At the r2SCAN+rVV10 level, Hf<sub>2</sub>PS<sub>2</sub> (space group R-3m) shows a real part of the dielectric constant at a wavelength of 633 nm of 1.6 and an absorptive part ε<sub>2</sub> of the complex permittivity for 633 nm light of 16.
According to r2SCAN+rVV10, C12H44N4O16P4 (space group P-1) has an effective mass of electrons of 1.00 mₑ.
According to r2SCAN, intermetallic ZrTi<sub>2</sub>Pd<sub>8</sub> (space group C2/m) has an avg. Im ε<sub>inter</sub> for λ from 800 to 2500 nm of 36.
At the r2SCAN level, intermetallic NbCoAl<sub>5</sub> (space group P4/mmm) shows an average Nb Bader charge of -0.14 e, an average Co Bader charge of -4.07 e and an average Al Bader charge of 0.84 e.
According to r2SCAN, manganese carbide (Mn<sub>5</sub>C<sub>2</sub>) (space group C2/c) has a bulk modulus B of 139 GPa.
According to r2SCAN with spin–orbit coupling, strontium protactinium selenide (SrPa<sub>2</sub>Se<sub>6</sub>) (space group P-31m) has a r2SCAN band gap with spin-orbit coupling of 1.47 eV.
According to r2SCAN, intermetallic ZrZnGa (space group P6<sub>3</sub>/mmc) has an intraband plasma frequency of 3.98 eV, a √⟨v_F²⟩ of 5.33 ×10⁵ m/s, a λ × ρ<sub>0</sub> of 17.6 ×10⁻¹⁶ Ω m², a smallest intraband plasma frequency of 2.99 eV, a maximum Drude plasma frequency of 5.45 eV and a ρλ product along the best axis of 10.3 ×10⁻¹⁶ Ω m².
At the r2SCAN with spin–orbit coupling level, sodium lutetium telluride (NaLuTe<sub>2</sub>) (space group P-3m1) shows an energy separation of the spin-split valence bands of 0.00 meV, a valence-band spin-splitting coefficient α of 0.00 eV Å, a conduction band spin-splitting energy of 0.00 meV and a conduction-band spin-splitting constant α of 0.00 eV Å.
At the r2SCAN+rVV10 level, lanthanum indium bismuth nitride (La<sub>4</sub>InBiN) (space group Cmcm) shows a DOS at the Fermi level of 0.73 per eV per atom.
At the r2SCAN level, Pd<sub>7</sub>GeP<sub>2</sub> (space group I4/mmm) shows a P 3p PDOS per atom integrated over occupied states of 3.5 and a P 3p-band center vs. E<sub>F</sub> (occupied states) of -5.57 eV.
According to r2SCAN, lanthanum zinc silicide (LaZnSi) (space group I-4m2) has an unscreened plasma energy of the conduction electrons of 2.95 eV, a minimum unscreened plasma energy over polarizations of 2.89 eV, a ħω of the lowest plasmon of 13.58 eV, a percentage of solar radiation absorbed by an opaque slab of 51 %, a visible transmittance T<sub>vis</sub> at a film thickness of 10 nm of 27 % and a width of the hyperbolic region of 0.00 eV.
At the r2SCAN level, intermetallic V<sub>2</sub>Rh<sub>5</sub>Pt (space group Amm2) shows an ε″ (interband, 0.5 eV) of 64, an ε″ (interband, 0.75 eV) of 50, an ε″ (interband, 1 eV) of 41, an ε″ (interband, 1.25 eV) of 48, an ε″ (interband, 1.5 eV) of 61 and an ε″ (interband, 2 eV) of 71.